Computed values

crystal  space group  theory  threshold energy for direct absorption of 1 per micrometer [eV]  calculated absorption onset energy minus bandgap [eV]  threshold energy for direct absorption of 10 per micrometer [eV]  α at 589 nm (direct transitions only) [per μm]  ideal solar cell efficiency for a 0.5 μm thick absorber with direct absorption only [%]
LiNbSiO5  C2/c  r2SCAN shifted to the HSE06 gap  4.95  0.39  5.10  0.00  0.0
Pu2P3N7  P21212  r2SCAN shifted to the HSE06 gap  2.84  0.14  2.92  0.00  6.3
NH4AlCl4  I41/a  r2SCAN+rVV10 shifted to the HSE06 gap  6.86  0.14  7.76  0.00  0.0
Y2BeO4  Pnma  r2SCAN shifted to the HSE06 gap  6.03  0.26  7.10  0.00  0.0
Si2As2O7  P-1  r2SCAN+rVV10 shifted to the HSE06 gap  6.19  0.18  6.67  0.00  0.0
PbHfCl6  P-31c  r2SCAN shifted to the HSE06 gap + spin-orbit coupling  4.66  0.03  4.66  0.00  0.0
LiAc2NbO6  P21/c  r2SCAN shifted to the HSE06 gap  5.23  0.17  5.41  0.00  0.0
SrCa2ZnO4  Cmcm  r2SCAN shifted to the HSE06 gap  4.66  0.03  5.58  0.00  0.0
S  C2  r2SCAN+rVV10 shifted to the HSE06 gap  3.27  0.18  3.32  0.00  2.3
C5H7Br2ClN2O  P21/c  r2SCAN+rVV10 shifted to the HSE06 gap  3.67  0.31  3.74  0.00  1.0
C15H15ClCuN3  Cmc21  r2SCAN+rVV10 shifted to the HSE06 gap  3.32  0.00  3.37  0.00  2.1
C11H8AgN5O3  P-1  r2SCAN+rVV10 shifted to the HSE06 gap  3.45  0.04  4.18  0.00  1.3
NaBa3OsO6  R-3c  r2SCAN shifted to the HSE06 gap  2.79  0.02  2.88  0.00  4.5
Ca3ZnO4  P4/mmm  r2SCAN shifted to the HSE06 gap  4.30  0.32  4.87  0.00  0.0
VOF3  Pna21  r2SCAN+rVV10 shifted to the HSE06 gap  5.14  0.03  5.80  0.00  0.0
Rb2ScInO4  P-3m1  r2SCAN shifted to the HSE06 gap  4.35  0.14  5.09  0.00  0.0